Calculated properties

r2SCAN run on bare Pt(111), one impact of a neutral 6.8 eV Xe atom, incident at 45° from the normal, on a line that passes 1.08 Å from Pt at the top and 1.87 Å from Pt at the top, slab at 0 K, at the moment of the greatest force on the projectile (remark: not checked against measurements; one trajectory, not a mean) finished: E_pot relative to the resting slab plus the isolated projectile = 2.86 eV